Calculated properties

HSE06 predicts that the (110) surface of RbPS3 (Immm) (16.1 Å film) has an E_surf of 0.06 J/m^2.
HISS gives a (010)-oriented surface of Cu1 Ga1 Zn3 (Cmcm) (11.5 Å slab) (remark: doubtful: it includes the strain energy of another functional's geometry) an E_surf of 1.02 J/m^2.
PET-MAD-S 1.6+D3(BJ) (machine-learned potential) gives the (11-20) surface of BiSF (P63mc) (4.0 Å film) an E_surf of 0.45 J/m^2.
PBEsol predicts that a (010)-oriented surface of Mo13 V2 (P-1) (12.7 Å slab) has an E_surf of 3.36 J/m^2.
SevenNet-0 (machine-learned potential) predicts that a (100)-oriented surface of La3 N3 Ni2 P2 (I4/mmm) (5.7 Å slab) has an E_surf of 1.09 J/m^2.
vdW-DF2 gives a (110)-oriented surface of Al1 Mg3 Sc4 (P4/mmm) (12.3 Å slab) (remark: doubtful: it includes the strain energy of another functional's geometry) an E_surf of 1.02 J/m^2.
LDA predicts that the (100) surface of Al2PAs (Pca21) (3.4 Å film) (remark: doubtful: it includes the strain energy of another functional's geometry) has an E_surf of 0.61 J/m^2.
BEEF-vdW gives a (100)-oriented surface of Mo1 Ru1 V1 (P4/nmm) (7.5 Å slab) (remark: doubtful: it includes the strain energy of another functional's geometry) an E_surf of 2.93 J/m^2.
r2SCAN gives the (100) surface of HfGeO4 (P4/nbm) (7.6 Å film) an E_surf of 1.10 J/m^2.
HSE06 gives a (100)-oriented surface of Al1 Ga2 Sb3 (Cmc21) (19.4 Å slab) an E_surf of 0.46 J/m^2.
MACE-MPA-0 (machine-learned potential) gives the (100) surface of BiVO4 (C2) (6.3 Å film) an E_surf of 0.26 J/m^2.
MACE-MPA-0 (machine-learned potential) predicts that the (100) surface of NiPS (Pca21) (10.9 Å film) has an E_surf of 0.51 J/m^2.
PBEsol predicts that a (010)-oriented surface of Ir1 Te5 (C2/m) (4.1 Å slab) has an E_surf of 0.43 J/m^2.
r²SCAN+rVV10 predicts that a (010)-oriented surface of Al1 In2 (Fddd) (9.7 Å slab) (remark: doubtful: it includes the strain energy of another functional's geometry) has an E_surf of 0.66 J/m^2.
HSE06 predicts that the (100) surface of MgAg2GeO4 (I-4) (7.5 Å film) (remark: doubtful: it includes the strain energy of another functional's geometry) has an E_surf of 1.01 J/m^2.
PET-OMat-S (machine-learned potential) predicts that a (110)-oriented surface of Ag1 Au1 Zr2 (P4/mmm) (6.5 Å slab) has an E_surf of 1.27 J/m^2.
PBEsol predicts that a (11-20)-oriented surface of As1 Ba2 Pt6 Si1 (R-3m) (10.0 Å slab) has an E_surf of 0.99 J/m^2.
rVV10 predicts that a (10-10)-oriented surface of Co3 Si1 U2 (P63/mmc) (8.7 Å slab) (remark: doubtful: it includes the strain energy of another functional's geometry) has an E_surf of 2.34 J/m^2.
PBEsol predicts that the (101) surface of Pt2Ni5 (I4/mmm) (7.9 Å film) has an E_surf of 2.46 J/m^2.
MACE-MPA-0 (machine-learned potential) gives the (110) surface of Sr2AgBi (Fm-3m) (11.2 Å film) an E_surf of 0.45 J/m^2.
PBEsol predicts that the (11-20) surface of CsGeSbBr6 (P312) (7.2 Å film) has an E_surf of 0.08 J/m^2.
PBEsol predicts that a (010)-oriented surface of Ba2 Cu3 O5 (Immm) (7.9 Å slab) has an E_surf of 0.78 J/m^2.
PBEsol predicts that a (311)-oriented surface of fluorite CaF2 (9.8 Å slab) has an E_surf of 0.95 J/m^2. Measurements on CaF2 (Fm-3m) find a surface energy of 0.45 J/m² (experimental).
r2SCAN predicts that a (11-20)-oriented surface of C3 Hf1 Nb1 W1 (P3m1) (4.7 Å slab) has an E_surf of 3.26 J/m^2.
PBEsol predicts that the (100) surface of VPd (Pnma) (13.8 Å film) (remark: doubtful) has an E_surf of 2.19 J/m^2.
HSE06 gives a (11-20)-oriented surface of Bi1 Br6 Cs1 Ge1 (P312) (14.5 Å slab) (remark: doubtful: it includes the strain energy of another functional's geometry) an E_surf of 0.09 J/m^2.
PBEsol gives a (100)-oriented surface of Bi1 Ca1 Rh1 (Pnma) (14.6 Å slab) an E_surf of 0.84 J/m^2.
MACE-MPA-0 (machine-learned potential) predicts that the (010) surface of La2Cu2O5 (Pbam) (20.8 Å film) has an E_surf of 0.49 J/m^2.
HISS predicts that a (101)-oriented surface of As1 F1 La1 Rh1 (P4/nmm) (10.9 Å slab) (remark: doubtful: it includes the strain energy of another functional's geometry) has an E_surf of 0.94 J/m^2.
optB86b-vdW predicts that the (110) surface of NiAl4 (I4/mmm) (5.9 Å film) (remark: doubtful: it includes the strain energy of another functional's geometry) has an E_surf of 1.43 J/m^2.
LDA predicts that a (100)-oriented surface of As1 Cu1 Ge1 Zr1 (P4/nmm) (3.7 Å slab) (remark: doubtful: it includes the strain energy of another functional's geometry) has an E_surf of 1.58 J/m^2.
BEEF-vdW predicts that a (110)-oriented surface of Ge1 La1 Rh1 (I41md) (12.2 Å slab) (remark: doubtful: it includes the strain energy of another functional's geometry) has an E_surf of 1.05 J/m^2.